Computed values

| crystal | space group | case | functional | remark | WF [eV] |
|---|---|---|---|---|---|
| ordered Sn₁.₅Ge₂.₅C | Imm2, No. 44 | (100) surface, 7.7 Å thin film | DFT-PBEsol | - | 4.4 |
| Hf2PtAu | - | (001) film, about 13 Å thick (on the ordered crystal's own axes), with Zr for the outermost Hf | DFT-HSE06 | - | 2.9 |
| AsCaNi₂Si | I4mm, No. 107 | (100) surface, 7.9 Å thin film | DFT-PBEsol | - | 4.2 |
| ordered PdIn₀.₅Al₀.₅ | P4/mmm, No. 123 | (110) surface, 13.0 Å thin film | DFT-r2SCAN | - | 4.7 |
| NbW2Mo | Fm-3m | (110) surface, 4.5 Å film | SOGGA | - | 4.5 |
| S₄SnZr | - | Bi_{Sn} in a sheet, substitution level 1/6 | GAM | - | 6.6 |
| AgCuNiSn | Ama2 | (010) surface, 13.4 Å film | vdW-DF-cx | - | 4.5 |
| RuSbZr | F-43m, No. 216 | (110) surface, 19.9 Å thin film | DFT-r2SCAN | - | 3.9 |
| Ag2Cu3Al8 | Cmmm | (110) surface, 13.7 Å film | AM05 | - | 4.1 |
| TiSn2TaS8 | - | sheet | rev-vdW-DF2 | - | 5.9 |
| ordered W₀.₅Mo₀.₅Te₂ | Pmn2₁, No. 31 | atomically thin sheet, 1-layer | optB88-vdW | - | 4.6 |
| Mn2VS4 | C2/m | (001) surface, 15.6 Å film | DFT-r2SCAN | doubtful | 5.3 |